Within RPBE, F at the Ir(111)/α-quartz SiO₂(0001) coincidence interface with O-terminated SiO₂ (one impurity atom per 0.83 nm², near-coincidence match of 13:4 surface cells, in-plane rotation 13.9°, misfit accommodated by straining SiO₂ -0.4% and -0.4%) (remark: the same calculation in r2SCAN missed its lab check; an idealized interface, with no sites tried inside the SiO2; the partner has distorted; a lower, rearranged form isn't counted; the fracture surfaces are metastable; the bare oxygen-rich face may have a lower form) is found to have a solute-induced change in the work of separation per solute atom in the Rice-Wang model, solute on the Ir side after fracture (negative = embrittling) of -0.64 eV.
Within DD-PBE0 on HSE06 geometries, a substitutional P impurity at the O site (PO) in periclase (magnesium monoxide) (charge +2, spin 1/2, about C2 symmetry, nucleus: O with 6 Mg at 2.09 to 2.20 Å, 2.81 Å from the atom with the most spin, mean of 2 alike) (remark: this charge is never the stable one) is found to have an a_iso(¹⁷O) of -17.0 MHz, an axial component of the ¹⁷O hyperfine tensor, (A∥ − A_iso)/2 of -8.23 MHz, a quadrupolar coupling constant χ of oxygen-17 of 1.01 MHz and a spin density integrated over the atom's Voronoi cell of 0.049 electrons.
Within transition-state theory on rev-vdW-DF2//r2SCAN+rVV10 (no better than guessing on published processes), the initial uptake of bis(acetylacetonato)dicarbonylruthenium with no inhibitor on pair of bare Ru(0001) and, as its reference, amorphous SiO₂ with 4.1 OH/nm² (precursor partial pressure 10 Pa) (remark: this method missed its lab check on sticking probabilities; first steps on ideal surfaces, not a film's selectivity; one patch of a glass that a learned potential made; the slab has a lower form; this approach missed its lab check on selectivity; uptake on Ru(0001) may be too high; uptake on SiO2 is rough) is found to have a log10 of the relative uptake rate on Ru(0001) versus SiO₂ at 250 °C of 11.5 and a log10 of the relative uptake rate on Ru(0001) versus SiO₂ at 350 °C of 10.0.
An O atom (bonded to H and C, and to Al of the surface) of intact adsorbed EtOH on clean (0001)-oriented α-Al₂O₃ surface (adsorbed at a surface density of 0.73 × 10¹⁴ per cm²) was studied in PBEsol ΔSCF on r2SCAN+rVV10 geometries (remark: not checked against measurements), where its core-level O 1s binding-energy shift (relative to O bonded to H and C in gaseous EtOH) equals 1.04 eV.
Within r2SCAN with semicore states, a Zn atom (bonded to 4 O at 1.93 to 2.01 Å) (the lower in coupling of 2 such) in In-Ga-Zn oxide (amorphous, 1:1:4 metal atomic ratio) (defect-free, melt-quenched sample 1) (remark: such values missed their lab check; a learned potential made the glass) is found to have a ⁶⁷Zn NMR quadrupolar coupling parameter C_Q of -19.1 MHz.
Within r2SCAN, the bcc W(110) / 1 atomic plane of bcc Mo(110) / bcc W(110) junction (lowest layer listed first, strain within 0.4%, close-packed rows parallel) (remark: an idealized interface) is found to have an interlayer spacing at the bottom W/Mo interface of 2.23 angstrom and a shortest W-Mo nearest-neighbor distance between the lower W slab and the Mo of 2.74 angstrom.
The reaction MoOF3* + H2 → MoHF3(OH)* on SiOCH modeled as methylated amorphous SiO₂ with 2.8 Si-CH₃ and 1.4 OH groups per nm², following O-H* + MoOF₄ → O-MoOF₃* + HF (1.45 nm² periodic slab model) was studied in HSE06-D3(BJ)//r2SCAN+rVV10 (remark: not checked against measurements; one patch of a glass that a learned potential made; the reference surface relaxed to a lower form; the slab may have a lower form), where its transition-state energy relative to the separated reactants equals 2.14 eV and its energy change of reaction from isolated reactants to adsorbed products equals 0.95 eV.
An O atom (bonded to 2 Ga at 1.77 to 1.78 Å) in reduced-density amorphous InGaZnO₄ (ρ = 5.53 g cm⁻³) (defect-free, melt-quenched sample 7) was studied in LAK on r2SCAN geometries (remark: such values missed their lab check; a learned potential made the glass), where its C_Q(¹⁷O) equals 4.65 MHz.
Within r2SCAN on HSE06 geometries, a substitutional Cl atom (ClC) in cubic diamond (carbon) (charge -1, spin 1, about C2v symmetry, nucleus: C with 4 C at 1.48 to 1.56 Å, 1.48 Å from the atom with the most spin, mean of 4 alike) is found to have a spin density integrated over the atom's Voronoi cell of -0.006 electrons.
Within PBEsol on rescaled r2SCAN geometries, the Al-Al pair (Al on Mo's site) in molybdenum (Im3̄m, no. 229) (supercell size: 108 sites) (remark: the same calculation in r2SCAN missed its lab check on indium's pairs in Cu and Ag; may not be converged with the k-mesh) is found to have a binding energy of the lowest-energy configuration found (positive = attractive) of 0.031 eV.
Within PW6B95-D3(BJ)//ωB97X-D3(BJ), the initial complex formed between W(CO)₅ and H₂O in the gas phase before the oxidative-addition step that yields WH(OH)(CO)₅ (spin singlet) (remark: not checked against measurements) is found to have an enthalpy relative to the separated reactants at 298 K of -83.0 kJ mol⁻¹.
Within optB88-vdW//rev-vdW-DF2, the reaction SiClN(CH3)2* → N(CH3)2* + SiCl* on Ru/Si-terminated CsCl-type RuSi(110) (remark: not checked against measurements) is found to have a reaction energy with each species adsorbed separately of 0.96 eV.